{"compound": "Sr4Bi2O", "space_group": "I4mm, tetragonal", "system": "bismuth-site germanium", "method": "the study of a defect (r²SCAN+rVV10, along one configuration coordinate)", "width of the defect's emission band at half its height, at 300 K [eV]": 0.27, "defect's Huang-Rhys factor": 10.7}
{"compound": "Sr2Sc2O5", "space_group": "C2/m, monoclinic", "system": "scandium-site vanadium", "method": "the study of a defect (r²SCAN, along one configuration coordinate)", "width of the defect's emission band at half its height, at 300 K [eV]": 0.71, "defect's Huang-Rhys factor": 13.3}
{"compound": "Cd2SnSiP4", "space_group": "I-4, tetragonal", "system": "tin-site antimony", "method": "the study of a defect (r²SCAN, along one configuration coordinate)", "width of the defect's emission band at half its height, at 300 K [eV]": 0.27, "defect's Huang-Rhys factor": 6.5}
{"compound": "Ag2ZnGeTe4", "space_group": "I-4, tetragonal", "system": "germanium-site vanadium", "method": "the study of a defect (r²SCAN+rVV10, along one configuration coordinate)", "width of the defect's emission band at half its height, at 300 K [eV]": 0.17}